{"compound": "hafnia (HfO2)", "space_group": "Pca21", "system": "vacancy–carbon defect pair (V_O–C_O), charge +3, spin 1/2, on the O site with 3 Hf at a mean 2.10 Å and the O site with 4 Hf at a mean 2.18 Å, about C1 symmetry, nucleus: Hf with 6 O at 2.02 to 2.18 Å, 2.99 Å from the atom with the most spin", "method": "r2SCAN on HSE06 geometries", "remark": "the electron may be partly the host's own", "spin-up minus spin-down electron count in the atom's Voronoi cell [electrons]": 0.030}
{"compound": "4H-silicon carbide", "space_group": "P63mc", "system": "interstitial molybdenum atom (Mo_i), 4H polytype, charge +2, spin 1, about Cs symmetry, nucleus: Mo with 6 C at 2.13 to 2.30 Å and 6 Si at 2.20 to 2.57 Å, part of the defect and with the most spin", "method": "r2SCAN on HSE06 geometries", "remark": "the ground state is unsure", "spin-up minus spin-down electron count in the atom's Voronoi cell [electrons]": 1.035}
{"compound": "silicon-I", "system": "fluorine–selenium defect pair (F_i–Se_Si), charge 0, spin 1/2, about Cs symmetry, nucleus: Si with 4 Si at 2.34 to 2.36 Å, 5.79 Å from the atom with the most spin, mean of 2 alike", "method": "PBEsol on HSE06 geometries", "remark": "probably depends on the cell's size; sensitive to the k-mesh", "spin-up minus spin-down electron count in the atom's Voronoi cell [electrons]": 0.004}